{"formula": "α-cristobalite SiO₂(101) with 4.9 NH₂ per nm²", "case": "etch step (*O)2SiF2 + HF(g) + H2O(g) → (*O)SiF3 + *OH + H2O(g) (HF breaking the Si-O back bond, with H2O as the proton's relay; once the site has reacted with 1 HF), supercell cross-section 1.63 nm²", "xc": "HSE06-D3(BJ)//r²SCAN+rVV10", "remark": "the surface is metastable, as it has a lower form", "computed E_g of the thin slab before reaction, surface states included [eV]": 6.05, "pre-reaction highest occupied energy level of the slab with respect to vacuum [eV]": -6.88, "slab LUMO energy vs. vacuum before the reaction step [eV]": -0.83, "computed E_g (thin slab with surface states, after the step, any gaseous product desorbed) [eV]": 5.92, "top of the slab's occupied states relative to vacuum at the end of the step, with any evolved gas removed [eV]": -6.81, "lowest unoccupied energy level of the slab relative to vacuum after the reaction step and removal of any gaseous product [eV]": -0.89}